crystal; symmetry; theory; volume per atom [Å^3/atom]
DyMgPd; P-62m; DFT-r2SCAN; 21.4
ScSiS3; R-3; DFT-r2SCAN; 22.2